Simulation summary

RbLi2BiBr3Cl3 (space group P1), -0.5% (100) biaxial strain / DFT-r2SCAN / lattice parameter a: 6.816 Å / b-axis length: 6.774 Å / cell length c: 8.887 Å / density: 3.382 g/cm3 / ⟨d_NN⟩: 2.682 Å / shortest Rb nearest-neighbour distance: 3.245 Å
φ-AgIn2, -4.5% (110) biaxial strain / DFT-r2SCAN / lattice parameter a: 6.897 Å / cell length c: 5.478 Å / density: 8.646 g/cm3 / ⟨d_NN⟩: 2.861 Å / shortest Ag nearest-neighbour distance: 2.739 Å / d_max from Ag to its first coordination shell: 3.018 Å [observed: unstrained AgIn2 (tetragonal, I4/mcm): a = 6.869, c = 5.604 Å]
B3N2P (space group I-4m2), +0.75% (110) biaxial strain / DFT-r2SCAN / lattice parameter a: 2.791 Å / cell length c: 11.95 Å / density: 3.261 g/cm3 / ⟨d_NN⟩: 1.682 Å / shortest N nearest-neighbour distance: 1.642 Å / d_max from N to its first coordination shell: 1.649 Å
Mg2Cd3S3Se2 (space group R3m), -1.5% (0001) biaxial strain / DFT-HSE06 / lattice parameter a: 4.108 Å / cell length c: 51.88 Å / density: 4.205 g/cm3 / ⟨d_NN⟩: 2.526 Å / shortest Se nearest-neighbour distance: 2.572 Å / d_max from Se to its first coordination shell: 2.639 Å